Relaxed structures from a DFT study of these cases:
- MoO2Cl2 adsorbed on a full inhibitor layer of iodoethane (bound by EtI → C2H5* + I*; 1.7 per nm²) on bare TiN(100)
- the reaction MoO2Cl2 → MoO2Cl* + Cl* at a full inhibitor layer of iodoethane (bound by EtI → C2H5* + I*; 1.7 per nm²) on bare TiN(100)
- MoO2Cl2 adsorbed on a full inhibitor layer of iodoethane (bound by EtI → C2H5* + I*; 1.7 per nm²), less one molecule per cell, on bare TiN(100)
- the reaction MoO2Cl2 → MoO2Cl* + Cl* at a full inhibitor layer of iodoethane (bound by EtI → C2H5* + I*; 1.7 per nm²), less one molecule per cell, on bare TiN(100)

They can include metastable forms and reference structures, such as a clean host or a free molecule. Learned potentials proposed many of the starting structures, and made any amorphous part.

A slab (C4Cl2H10I2MoN80O2Ti80), relaxed in r2SCAN+rVV10 with the first 80 atoms held:
181
Lattice="13.3585 0 0 0 13.3585 0 0 0 22.5" pbc="T T F"
N 0 0 6
N 6.679 0 6
Ti 4.676 0.668 6
Ti 11.355 0.668 6
N 2.672 1.336 6
N 9.351 1.336 6
Ti 0.668 2.004 6
Ti 7.347 2.004 6
N 5.343 2.672 6
N 12.023 2.672 6
Ti 3.34 3.34 6
Ti 10.019 3.34 6
N 1.336 4.008 6
N 8.015 4.008 6
Ti 6.011 4.676 6
Ti 12.691 4.676 6
N 4.008 5.343 6
N 10.687 5.343 6
Ti 2.004 6.011 6
Ti 8.683 6.011 6
N 0 6.679 6
N 6.679 6.679 6
Ti 4.676 7.347 6
Ti 11.355 7.347 6
N 2.672 8.015 6
N 9.351 8.015 6
Ti 0.668 8.683 6
Ti 7.347 8.683 6
N 5.343 9.351 6
N 12.023 9.351 6
Ti 3.34 10.019 6
Ti 10.019 10.019 6
N 1.336 10.687 6
N 8.015 10.687 6
Ti 6.011 11.355 6
Ti 12.691 11.355 6
N 4.008 12.023 6
N 10.687 12.023 6
Ti 2.004 12.691 6
Ti 8.683 12.691 6
Ti 0 0 8.112
Ti 6.679 0 8.112
N 4.676 0.668 8.112
N 11.355 0.668 8.112
Ti 2.672 1.336 8.112
Ti 9.351 1.336 8.112
N 0.668 2.004 8.112
N 7.347 2.004 8.112
Ti 5.343 2.672 8.112
Ti 12.023 2.672 8.112
N 3.34 3.34 8.112
N 10.019 3.34 8.112
Ti 1.336 4.008 8.112
Ti 8.015 4.008 8.112
N 6.011 4.676 8.112
N 12.691 4.676 8.112
Ti 4.008 5.343 8.112
Ti 10.687 5.343 8.112
N 2.004 6.011 8.112
N 8.683 6.011 8.112
Ti 0 6.679 8.112
Ti 6.679 6.679 8.112
N 4.676 7.347 8.112
N 11.355 7.347 8.112
Ti 2.672 8.015 8.112
Ti 9.351 8.015 8.112
N 0.668 8.683 8.112
N 7.347 8.683 8.112
Ti 5.343 9.351 8.112
Ti 12.023 9.351 8.112
N 3.34 10.019 8.112
N 10.019 10.019 8.112
Ti 1.336 10.687 8.112
Ti 8.015 10.687 8.112
N 6.011 11.355 8.112
N 12.691 11.355 8.112
Ti 4.008 12.023 8.112
Ti 10.687 12.023 8.112
N 2.004 12.691 8.112
N 8.683 12.691 8.112
N 0 0.01 10.25
N 6.682 0.003 10.243
Ti 4.675 0.644 10.22
Ti 11.323 0.704 10.221
N 2.671 1.336 10.241
N 9.354 1.341 10.242
Ti 0.664 2.04 10.227
Ti 7.395 2.009 10.209
N 5.346 2.672 10.25
Ti 3.31 3.355 10.21
N 8.009 4.01 10.248
Ti 6.035 4.697 10.231
Ti 12.688 4.653 10.244
N 4.011 5.343 10.248
Ti 1.987 5.972 10.214
Ti 8.681 5.99 10.226
N 13.354 6.674 10.248
Ti 4.68 7.341 10.221
Ti 11.342 7.319 10.229
N 2.67 8.012 10.242
N 9.349 8.009 10.242
Ti 0.666 8.69 10.225
Ti 7.339 8.656 10.212
N 5.343 9.348 10.245
N 12.021 9.344 10.242
Ti 3.349 10.045 10.221
Ti 10.025 10.019 10.22
N 1.337 10.688 10.24
N 8.012 10.689 10.246
Ti 5.989 11.355 10.224
Ti 12.692 11.36 10.222
N 10.69 12.029 10.238
Ti 2.029 12.678 10.215
Ti 8.691 12.717 10.212
N 12.02 2.674 10.271
N 1.331 4.007 10.25
N 10.687 5.33 10.284
N 6.679 6.68 10.265
N 4.01 12.023 10.258
Ti 10.018 3.344 10.385
Ti 2.676 1.319 12.234
Ti 5.337 2.667 12.221
Ti 13.354 6.683 12.237
Ti 2.664 8.024 12.223
Ti 9.341 8.038 12.234
Ti 12.029 9.364 12.235
Ti 1.343 10.692 12.244
Ti 8.014 10.679 12.23
Ti 10.694 12.007 12.229
Ti 0.003 13.335 12.232
Ti 6.662 13.348 12.237
N 11.37 0.64 12.309
N 4.684 0.679 12.332
N 0.701 1.994 12.339
N 7.317 1.982 12.305
N 3.361 3.321 12.298
N 5.974 4.678 12.344
Ti 4.018 5.35 12.267
N 1.997 6.029 12.325
N 8.676 6.036 12.311
N 4.647 7.353 12.322
N 11.371 7.38 12.334
N 7.355 8.713 12.288
Ti 5.344 9.348 12.26
N 3.333 10 12.33
N 6.026 11.348 12.343
N 1.988 12.694 12.32
Ti 12.102 2.663 12.422
N 10.003 3.318 12.399
Ti 7.968 4.027 12.421
N 12.71 4.69 12.362
Ti 6.669 6.706 12.426
N 0.669 8.682 12.382
N 10.017 10.019 12.383
N 12.693 11.356 12.384
Ti 4.008 12.019 12.424
N 8.682 12.672 12.351
Ti 1.383 4.023 12.545
Ti 10.648 5.344 12.485
Ti 9.347 1.273 12.652
H 10.553 6.336 14.185
O 9.443 1.454 14.388
O 8.008 4.002 14.376
Mo 9.722 3.465 14.477
H 4.065 4.588 14.482
C 1.918 4.122 14.617
Cl 12.191 2.583 14.806
H 3.016 6.003 14.8
H 2.033 3.077 14.936
C 10.577 5.473 14.904
C 3.146 4.933 14.997
H 1.036 4.494 15.149
H 12.728 5.553 15.149
I 6.668 7.168 15.133
I 3.894 12.046 15.158
H 9.674 5.705 15.487
C 11.823 5.694 15.745
H 3.422 4.857 16.053
H 11.846 6.701 16.172
H 11.861 4.978 16.567
Cl 9.586 3.255 16.818

A slab (C4Cl2H10I2MoN80O2Ti80), relaxed in r2SCAN+rVV10 with the first 80 atoms held:
181
Lattice="13.3585 0 0 0 13.3585 0 0 0 22.5" pbc="T T F"
N 0 0 6
N 6.679 0 6
Ti 4.676 0.668 6
Ti 11.355 0.668 6
N 2.672 1.336 6
N 9.351 1.336 6
Ti 0.668 2.004 6
Ti 7.347 2.004 6
N 5.343 2.672 6
N 12.023 2.672 6
Ti 3.34 3.34 6
Ti 10.019 3.34 6
N 1.336 4.008 6
N 8.015 4.008 6
Ti 6.011 4.676 6
Ti 12.691 4.676 6
N 4.008 5.343 6
N 10.687 5.343 6
Ti 2.004 6.011 6
Ti 8.683 6.011 6
N 0 6.679 6
N 6.679 6.679 6
Ti 4.676 7.347 6
Ti 11.355 7.347 6
N 2.672 8.015 6
N 9.351 8.015 6
Ti 0.668 8.683 6
Ti 7.347 8.683 6
N 5.343 9.351 6
N 12.023 9.351 6
Ti 3.34 10.019 6
Ti 10.019 10.019 6
N 1.336 10.687 6
N 8.015 10.687 6
Ti 6.011 11.355 6
Ti 12.691 11.355 6
N 4.008 12.023 6
N 10.687 12.023 6
Ti 2.004 12.691 6
Ti 8.683 12.691 6
Ti 0 0 8.112
Ti 6.679 0 8.112
N 4.676 0.668 8.112
N 11.355 0.668 8.112
Ti 2.672 1.336 8.112
Ti 9.351 1.336 8.112
N 0.668 2.004 8.112
N 7.347 2.004 8.112
Ti 5.343 2.672 8.112
Ti 12.023 2.672 8.112
N 3.34 3.34 8.112
N 10.019 3.34 8.112
Ti 1.336 4.008 8.112
Ti 8.015 4.008 8.112
N 6.011 4.676 8.112
N 12.691 4.676 8.112
Ti 4.008 5.343 8.112
Ti 10.687 5.343 8.112
N 2.004 6.011 8.112
N 8.683 6.011 8.112
Ti 0 6.679 8.112
Ti 6.679 6.679 8.112
N 4.676 7.347 8.112
N 11.355 7.347 8.112
Ti 2.672 8.015 8.112
Ti 9.351 8.015 8.112
N 0.668 8.683 8.112
N 7.347 8.683 8.112
Ti 5.343 9.351 8.112
Ti 12.023 9.351 8.112
N 3.34 10.019 8.112
N 10.019 10.019 8.112
Ti 1.336 10.687 8.112
Ti 8.015 10.687 8.112
N 6.011 11.355 8.112
N 12.691 11.355 8.112
Ti 4.008 12.023 8.112
Ti 10.687 12.023 8.112
N 2.004 12.691 8.112
N 8.683 12.691 8.112
Ti 11.374 0.63 10.216
Ti 4.694 0.656 10.219
N 2.672 1.332 10.244
N 9.36 1.344 10.249
Ti 0.663 2.028 10.231
Ti 7.335 1.982 10.22
N 5.338 2.677 10.243
N 12.017 2.665 10.249
Ti 3.317 3.359 10.221
Ti 10.036 3.379 10.225
N 1.333 4.005 10.239
N 8.013 4.001 10.243
Ti 6.016 4.7 10.229
Ti 12.697 4.672 10.225
N 4.007 5.342 10.243
N 10.69 5.342 10.237
Ti 1.995 5.978 10.222
Ti 8.685 6.006 10.224
N 0.002 6.687 10.242
Ti 4.693 7.327 10.224
Ti 11.338 7.313 10.227
N 2.666 8.01 10.245
N 9.353 8.022 10.249
Ti 0.643 8.722 10.228
Ti 7.343 8.655 10.224
N 5.343 9.353 10.244
Ti 3.335 10.027 10.216
Ti 10.058 10.041 10.22
N 8.02 10.677 10.245
Ti 6.021 11.381 10.221
N 3.999 12.025 10.244
N 10.68 12.025 10.249
Ti 1.962 12.676 10.217
Ti 8.678 12.692 10.221
N 0.003 0.014 10.253
N 6.684 0 10.259
N 6.684 6.676 10.264
N 12.019 9.344 10.273
N 1.335 10.687 10.27
Ti 12.69 11.361 10.356
Ti 2.676 1.346 12.227
Ti 9.329 1.334 12.234
Ti 5.356 2.658 12.237
Ti 8.009 4.018 12.239
Ti 0.003 6.668 12.227
Ti 2.679 8.018 12.224
Ti 9.329 8.001 12.246
Ti 5.355 9.334 12.237
Ti 7.999 10.696 12.236
Ti 4.033 12.024 12.24
N 4.658 0.674 12.325
N 11.333 0.704 12.307
N 0.677 2.027 12.349
N 7.352 2.02 12.332
Ti 12.019 2.688 12.256
N 3.347 3.328 12.333
N 10.005 3.336 12.33
N 6.004 4.658 12.34
N 12.704 4.676 12.328
Ti 4.009 5.34 12.265
N 2.001 6.024 12.332
N 8.698 6.004 12.329
N 4.66 7.35 12.344
N 11.346 7.319 12.328
N 0.679 8.663 12.34
N 7.35 8.696 12.332
N 3.367 10.008 12.327
N 9.994 10.007 12.321
N 6.006 11.339 12.338
N 12.695 11.344 12.33
N 2.026 12.707 12.318
N 8.674 12.693 12.314
Ti 6.669 0.008 12.431
Ti 6.665 6.679 12.429
Ti 12.01 9.318 12.439
Ti 1.371 10.676 12.438
Ti 0.019 0.029 12.537
Ti 1.353 4.012 12.541
Ti 10.677 5.341 12.542
Ti 10.651 12.026 12.533
Mo 12.587 11.57 14.339
O 10.775 12.026 14.415
O 13.304 13.299 14.42
H 12.168 3.3 14.6
C 10.869 5.072 14.643
H 3.3 5.594 14.629
C 1.618 4.181 14.653
H 3.763 3.905 14.943
Cl 11.919 9.203 14.87
Cl 1.521 10.685 14.872
H 10.462 2.959 14.988
H 0.835 4.871 14.997
H 11.604 5.821 14.969
H 1.38 3.204 15.094
C 11.269 3.684 15.122
C 2.987 4.654 15.122
H 9.91 5.372 15.087
I 6.629 0.071 15.162
I 6.744 6.699 15.17
H 11.551 3.654 16.18
H 3.029 4.892 16.19

A slab (C4H10I2N80Ti80), relaxed in r2SCAN+rVV10 with the first 80 atoms held:
176
Lattice="13.3585 0 0 0 13.3585 0 0 0 25" pbc="T T F"
N 0 0 6
N 6.679 0 6
Ti 4.676 0.668 6
Ti 11.355 0.668 6
N 2.672 1.336 6
N 9.351 1.336 6
Ti 0.668 2.004 6
Ti 7.347 2.004 6
N 5.343 2.672 6
N 12.023 2.672 6
Ti 3.34 3.34 6
Ti 10.019 3.34 6
N 1.336 4.008 6
N 8.015 4.008 6
Ti 6.011 4.676 6
Ti 12.691 4.676 6
N 4.008 5.343 6
N 10.687 5.343 6
Ti 2.004 6.011 6
Ti 8.683 6.011 6
N 0 6.679 6
N 6.679 6.679 6
Ti 4.676 7.347 6
Ti 11.355 7.347 6
N 2.672 8.015 6
N 9.351 8.015 6
Ti 0.668 8.683 6
Ti 7.347 8.683 6
N 5.343 9.351 6
N 12.023 9.351 6
Ti 3.34 10.019 6
Ti 10.019 10.019 6
N 1.336 10.687 6
N 8.015 10.687 6
Ti 6.011 11.355 6
Ti 12.691 11.355 6
N 4.008 12.023 6
N 10.687 12.023 6
Ti 2.004 12.691 6
Ti 8.683 12.691 6
Ti 0 0 8.112
Ti 6.679 0 8.112
N 4.676 0.668 8.112
N 11.355 0.668 8.112
Ti 2.672 1.336 8.112
Ti 9.351 1.336 8.112
N 0.668 2.004 8.112
N 7.347 2.004 8.112
Ti 5.343 2.672 8.112
Ti 12.023 2.672 8.112
N 3.34 3.34 8.112
N 10.019 3.34 8.112
Ti 1.336 4.008 8.112
Ti 8.015 4.008 8.112
N 6.011 4.676 8.112
N 12.691 4.676 8.112
Ti 4.008 5.343 8.112
Ti 10.687 5.343 8.112
N 2.004 6.011 8.112
N 8.683 6.011 8.112
Ti 0 6.679 8.112
Ti 6.679 6.679 8.112
N 4.676 7.347 8.112
N 11.355 7.347 8.112
Ti 2.672 8.015 8.112
Ti 9.351 8.015 8.112
N 0.668 8.683 8.112
N 7.347 8.683 8.112
Ti 5.343 9.351 8.112
Ti 12.023 9.351 8.112
N 3.34 10.019 8.112
N 10.019 10.019 8.112
Ti 1.336 10.687 8.112
Ti 8.015 10.687 8.112
N 6.011 11.355 8.112
N 12.691 11.355 8.112
Ti 4.008 12.023 8.112
Ti 10.687 12.023 8.112
N 2.004 12.691 8.112
N 8.683 12.691 8.112
N 0.005 0.01 10.245
N 6.679 0 10.244
Ti 4.669 0.644 10.221
Ti 11.347 0.668 10.224
N 2.671 1.336 10.246
N 9.353 1.347 10.244
Ti 0.679 2.039 10.226
Ti 7.353 2.003 10.227
N 5.34 2.674 10.246
N 12.022 2.671 10.248
Ti 3.317 3.35 10.226
Ti 10.031 3.379 10.226
N 1.332 4.007 10.245
N 8.014 4.009 10.247
Ti 6.017 4.705 10.227
Ti 12.694 4.673 10.231
N 4.008 5.343 10.247
N 10.689 5.342 10.24
Ti 1.994 5.968 10.221
Ti 8.688 6.01 10.233
N 0.001 6.679 10.241
Ti 4.685 7.34 10.227
Ti 11.338 7.307 10.221
N 2.672 8.011 10.245
N 9.351 8.014 10.248
Ti 0.665 8.686 10.225
Ti 7.341 8.655 10.231
N 5.344 9.349 10.249
N 12.021 9.341 10.242
Ti 3.349 10.044 10.221
Ti 10.027 10.017 10.225
N 1.336 10.687 10.243
N 8.011 10.679 10.245
Ti 5.994 11.36 10.224
Ti 12.691 11.358 10.223
N 10.687 12.022 10.238
Ti 2.018 12.682 10.221
Ti 8.682 12.69 10.224
N 6.682 6.68 10.268
N 4.007 12.023 10.259
Ti 2.674 1.328 12.245
Ti 9.344 1.331 12.237
Ti 5.353 2.666 12.228
Ti 12.023 2.672 12.242
Ti 8.01 4.016 12.247
Ti 0 6.679 12.231
Ti 2.667 8.023 12.227
Ti 12.028 9.359 12.233
Ti 1.342 10.69 12.245
Ti 8.019 10.685 12.234
Ti 10.687 12.023 12.234
Ti 6.672 13.354 12.245
Ti 13.354 13.352 12.232
N 4.68 0.682 12.334
N 3.346 3.328 12.341
N 6.004 4.656 12.332
Ti 4.009 5.343 12.263
N 2 6.025 12.334
N 8.69 6.01 12.325
N 4.655 7.354 12.333
N 11.366 7.353 12.33
Ti 9.354 8.01 12.257
Ti 5.343 9.351 12.254
N 3.334 10.004 12.336
N 6.026 11.349 12.338
N 1.987 12.697 12.328
N 11.353 0.669 12.383
N 0.665 1.999 12.375
N 7.347 2.004 12.385
N 10.021 3.337 12.376
N 12.69 4.674 12.352
Ti 6.665 6.686 12.427
N 0.667 8.68 12.385
N 7.352 8.696 12.351
N 10.022 10.017 12.382
N 12.691 11.357 12.384
Ti 4.005 12.022 12.407
N 8.683 12.689 12.383
Ti 1.347 4 12.532
Ti 10.684 5.343 12.541
C 1.553 4.181 14.658
C 10.591 5.545 14.666
H 3.205 5.62 14.69
H 9.598 7.493 14.747
H 3.7 3.938 14.962
H 0.76 4.871 14.978
H 9.722 4.944 14.968
H 1.311 3.208 15.106
H 11.474 5.058 15.1
H 11.346 7.554 15.052
C 2.908 4.666 15.158
I 6.557 6.61 15.182
C 10.443 6.958 15.215
I 3.941 12.05 15.175
H 2.936 4.87 16.234
H 10.216 6.981 16.286

A slab (C4Cl2H10I2MoN80O2Ti80), relaxed in r2SCAN+rVV10 with the first 80 atoms held:
181
Lattice="13.3585 0 0 0 13.3585 0 0 0 22.5" pbc="T T F"
N 0 0 6
N 6.679 0 6
Ti 4.676 0.668 6
Ti 11.355 0.668 6
N 2.672 1.336 6
N 9.351 1.336 6
Ti 0.668 2.004 6
Ti 7.347 2.004 6
N 5.343 2.672 6
N 12.023 2.672 6
Ti 3.34 3.34 6
Ti 10.019 3.34 6
N 1.336 4.008 6
N 8.015 4.008 6
Ti 6.011 4.676 6
Ti 12.691 4.676 6
N 4.008 5.343 6
N 10.687 5.343 6
Ti 2.004 6.011 6
Ti 8.683 6.011 6
N 0 6.679 6
N 6.679 6.679 6
Ti 4.676 7.347 6
Ti 11.355 7.347 6
N 2.672 8.015 6
N 9.351 8.015 6
Ti 0.668 8.683 6
Ti 7.347 8.683 6
N 5.343 9.351 6
N 12.023 9.351 6
Ti 3.34 10.019 6
Ti 10.019 10.019 6
N 1.336 10.687 6
N 8.015 10.687 6
Ti 6.011 11.355 6
Ti 12.691 11.355 6
N 4.008 12.023 6
N 10.687 12.023 6
Ti 2.004 12.691 6
Ti 8.683 12.691 6
Ti 0 0 8.112
Ti 6.679 0 8.112
N 4.676 0.668 8.112
N 11.355 0.668 8.112
Ti 2.672 1.336 8.112
Ti 9.351 1.336 8.112
N 0.668 2.004 8.112
N 7.347 2.004 8.112
Ti 5.343 2.672 8.112
Ti 12.023 2.672 8.112
N 3.34 3.34 8.112
N 10.019 3.34 8.112
Ti 1.336 4.008 8.112
Ti 8.015 4.008 8.112
N 6.011 4.676 8.112
N 12.691 4.676 8.112
Ti 4.008 5.343 8.112
Ti 10.687 5.343 8.112
N 2.004 6.011 8.112
N 8.683 6.011 8.112
Ti 0 6.679 8.112
Ti 6.679 6.679 8.112
N 4.676 7.347 8.112
N 11.355 7.347 8.112
Ti 2.672 8.015 8.112
Ti 9.351 8.015 8.112
N 0.668 8.683 8.112
N 7.347 8.683 8.112
Ti 5.343 9.351 8.112
Ti 12.023 9.351 8.112
N 3.34 10.019 8.112
N 10.019 10.019 8.112
Ti 1.336 10.687 8.112
Ti 8.015 10.687 8.112
N 6.011 11.355 8.112
N 12.691 11.355 8.112
Ti 4.008 12.023 8.112
Ti 10.687 12.023 8.112
N 2.004 12.691 8.112
N 8.683 12.691 8.112
N 0.005 0.009 10.247
N 6.68 0.001 10.242
Ti 4.641 0.66 10.213
Ti 0.688 2.033 10.242
Ti 7.375 2.003 10.21
N 5.344 2.675 10.246
Ti 3.304 3.322 10.221
Ti 10.043 3.356 10.245
N 8.012 4.011 10.246
Ti 6.002 4.716 10.227
Ti 12.68 4.665 10.245
N 4.002 5.342 10.244
N 10.688 5.339 10.239
Ti 1.995 5.967 10.217
Ti 8.69 6.002 10.223
N 13.355 6.673 10.244
Ti 11.339 7.309 10.215
Ti 4.691 7.355 10.236
N 2.669 8.005 10.239
N 9.346 8.022 10.247
Ti 7.317 8.65 10.227
Ti 0.66 8.681 10.225
N 12.019 9.341 10.24
Ti 3.362 10.024 10.198
Ti 10.033 10.045 10.22
N 1.334 10.689 10.238
N 8.016 10.683 10.243
Ti 6.006 11.349 10.212
Ti 12.661 11.368 10.211
Ti 2.028 12.704 10.228
Ti 8.727 12.705 10.208
Ti 11.332 0.666 10.306
N 2.669 1.332 10.268
N 9.353 1.35 10.267
N 12.028 2.665 10.285
N 1.33 4.009 10.255
N 6.68 6.679 10.268
N 5.345 9.352 10.26
N 4.013 12.018 10.255
N 10.693 12.021 10.256
Ti 6.662 -0.001 12.219
Ti 5.341 2.667 12.224
Ti 7.987 4.035 12.245
Ti 13.351 6.687 12.242
Ti 2.665 8.018 12.223
Ti 9.34 8.008 12.237
Ti 12.027 9.355 12.23
N 3.302 9.993 12.244
Ti 1.347 10.653 12.222
Ti 8.016 10.678 12.225
Ti 0.098 13.32 12.222
N 4.701 0.657 12.327
N 0.698 2.004 12.332
N 7.293 2.026 12.323
N 3.349 3.329 12.31
N 10.004 3.373 12.34
N 5.993 4.663 12.338
Ti 4.017 5.35 12.267
N 2.001 6.039 12.297
N 8.685 6.015 12.304
N 11.349 7.361 12.335
N 12.714 11.346 12.332
N 6.054 11.372 12.257
Ti 4.012 11.994 12.339
N 8.65 12.668 12.288
N 11.428 0.643 12.385
Ti 12.03 2.704 12.391
N 12.693 4.686 12.37
Ti 6.662 6.698 12.448
N 4.654 7.357 12.356
N 0.663 8.679 12.391
N 7.348 8.703 12.351
Ti 5.331 9.375 12.355
N 10.017 10.007 12.355
N 2.019 12.651 12.351
Ti 2.703 1.329 12.499
Ti 9.295 1.359 12.497
Ti 1.369 4.02 12.534
Ti 10.684 12.017 12.547
Ti 10.667 5.37 12.566
Mo 10.745 0.687 14.354
O 10.747 12.176 14.436
O 9.066 1.301 14.479
H 3.578 5.687 14.453
C 1.792 4.407 14.595
C 10.616 5.625 14.664
Cl 2.762 1.169 14.791
H 3.913 3.955 14.804
H 9.819 6.358 14.844
Cl 12.247 2.426 14.942
H 1.116 5.218 14.884
H 12.397 6.881 14.855
C 3.212 4.775 14.975
I 4.661 10.639 14.984
H 1.482 3.503 15.13
H 10.239 4.679 15.078
I 6.786 6.586 15.17
H 12.607 5.214 15.411
C 11.898 6.039 15.364
H 3.329 5.063 16.026
H 11.726 6.377 16.392

A slab (C4Cl2H10I2MoN80O2Ti80), relaxed in r2SCAN+rVV10 with the first 80 atoms held:
181
Lattice="13.3585 0 0 0 13.3585 0 0 0 22.5" pbc="T T F"
N 0 0 6
N 6.679 0 6
Ti 4.676 0.668 6
Ti 11.355 0.668 6
N 2.672 1.336 6
N 9.351 1.336 6
Ti 0.668 2.004 6
Ti 7.347 2.004 6
N 5.343 2.672 6
N 12.023 2.672 6
Ti 3.34 3.34 6
Ti 10.019 3.34 6
N 1.336 4.008 6
N 8.015 4.008 6
Ti 6.011 4.676 6
Ti 12.691 4.676 6
N 4.008 5.343 6
N 10.687 5.343 6
Ti 2.004 6.011 6
Ti 8.683 6.011 6
N 0 6.679 6
N 6.679 6.679 6
Ti 4.676 7.347 6
Ti 11.355 7.347 6
N 2.672 8.015 6
N 9.351 8.015 6
Ti 0.668 8.683 6
Ti 7.347 8.683 6
N 5.343 9.351 6
N 12.023 9.351 6
Ti 3.34 10.019 6
Ti 10.019 10.019 6
N 1.336 10.687 6
N 8.015 10.687 6
Ti 6.011 11.355 6
Ti 12.691 11.355 6
N 4.008 12.023 6
N 10.687 12.023 6
Ti 2.004 12.691 6
Ti 8.683 12.691 6
Ti 0 0 8.112
Ti 6.679 0 8.112
N 4.676 0.668 8.112
N 11.355 0.668 8.112
Ti 2.672 1.336 8.112
Ti 9.351 1.336 8.112
N 0.668 2.004 8.112
N 7.347 2.004 8.112
Ti 5.343 2.672 8.112
Ti 12.023 2.672 8.112
N 3.34 3.34 8.112
N 10.019 3.34 8.112
Ti 1.336 4.008 8.112
Ti 8.015 4.008 8.112
N 6.011 4.676 8.112
N 12.691 4.676 8.112
Ti 4.008 5.343 8.112
Ti 10.687 5.343 8.112
N 2.004 6.011 8.112
N 8.683 6.011 8.112
Ti 0 6.679 8.112
Ti 6.679 6.679 8.112
N 4.676 7.347 8.112
N 11.355 7.347 8.112
Ti 2.672 8.015 8.112
Ti 9.351 8.015 8.112
N 0.668 8.683 8.112
N 7.347 8.683 8.112
Ti 5.343 9.351 8.112
Ti 12.023 9.351 8.112
N 3.34 10.019 8.112
N 10.019 10.019 8.112
Ti 1.336 10.687 8.112
Ti 8.015 10.687 8.112
N 6.011 11.355 8.112
N 12.691 11.355 8.112
Ti 4.008 12.023 8.112
Ti 10.687 12.023 8.112
N 2.004 12.691 8.112
N 8.683 12.691 8.112
N 0.005 0.008 10.248
N 6.679 0 10.243
Ti 4.641 0.66 10.216
Ti 0.684 2.031 10.241
Ti 7.372 2.005 10.212
N 5.342 2.675 10.248
Ti 3.303 3.322 10.224
Ti 10.04 3.354 10.242
N 8.012 4.013 10.247
Ti 6.003 4.714 10.226
Ti 12.681 4.659 10.239
N 4.004 5.341 10.247
N 10.687 5.339 10.242
Ti 1.999 5.966 10.212
Ti 8.689 6.006 10.231
N 13.357 6.672 10.238
Ti 11.336 7.311 10.213
Ti 4.694 7.356 10.235
N 2.671 8.006 10.237
N 9.346 8.021 10.249
Ti 7.324 8.649 10.237
Ti 0.663 8.684 10.221
N 12.021 9.342 10.238
Ti 3.363 10.026 10.199
Ti 10.033 10.039 10.222
N 1.336 10.691 10.238
N 8.017 10.682 10.246
Ti 6.006 11.347 10.213
Ti 12.661 11.369 10.21
Ti 2.029 12.705 10.229
Ti 8.726 12.704 10.21
Ti 11.334 0.67 10.306
N 2.669 1.333 10.27
N 9.352 1.349 10.269
N 12.026 2.664 10.283
N 1.329 4.008 10.252
N 6.681 6.679 10.272
N 5.348 9.351 10.261
N 4.013 12.019 10.254
N 10.693 12.022 10.257
Ti 6.662 -0.001 12.221
Ti 5.339 2.668 12.226
Ti 7.988 4.036 12.246
Ti 0.003 6.687 12.224
Ti 2.668 8.02 12.221
Ti 12.031 9.354 12.226
N 3.304 9.994 12.246
Ti 1.347 10.653 12.222
Ti 8.015 10.676 12.228
Ti 0.1 13.32 12.222
N 4.699 0.658 12.33
N 0.692 2.003 12.331
N 7.292 2.026 12.323
N 3.344 3.337 12.327
N 10.003 3.378 12.345
N 5.991 4.658 12.322
Ti 4.011 5.352 12.267
N 2.001 6.037 12.291
N 8.687 6.018 12.316
N 11.366 7.359 12.308
Ti 9.35 8.007 12.257
N 12.716 11.344 12.331
N 6.054 11.372 12.256
Ti 4.012 11.993 12.338
N 8.649 12.667 12.29
N 11.427 0.64 12.382
Ti 12.021 2.695 12.399
N 12.691 4.688 12.351
N 4.654 7.358 12.353
N 0.667 8.677 12.39
N 7.348 8.697 12.372
Ti 5.333 9.372 12.358
N 10.023 10.008 12.355
N 2.019 12.652 12.352
Ti 2.702 1.332 12.501
Ti 9.291 1.359 12.492
Ti 1.354 4.017 12.527
Ti 6.66 6.695 12.455
Ti 10.685 12.012 12.546
Ti 10.681 5.369 12.551
Mo 10.738 0.697 14.353
O 10.753 12.184 14.433
O 9.055 1.293 14.479
H 3.368 5.759 14.487
C 1.624 4.425 14.607
C 10.612 5.708 14.649
H 9.466 7.583 14.621
Cl 2.747 1.187 14.795
Cl 12.2 2.47 14.935
H 3.742 4.054 14.896
H 0.872 5.171 14.901
C 3.014 4.858 15.03
H 9.811 5.038 14.991
H 11.206 7.782 14.956
I 4.68 10.624 14.983
H 1.362 3.485 15.102
H 11.544 5.328 15.087
C 10.344 7.128 15.121
I 6.638 6.422 15.177
H 3.088 5.166 16.079
H 10.083 7.188 16.183
